Computed values

When the etch step COF2(g) → COF (on 1 Hf and 1 O) + F (on 2 Hf), with the surface's Hf-O formed, and Hf-O parted (COF2 breaking its C-F bond) on clean monoclinic HfO2(001) surface (1.06 nm² cell) is calculated with r2SCAN+rVV10 (remark: the surface is metastable, as it has a lower form), the zero-point correction to the adsorption energy before reaction is 0.05 eV and the zero-point correction to the reaction energy (from the separated reactants to the product) is 0.07 eV.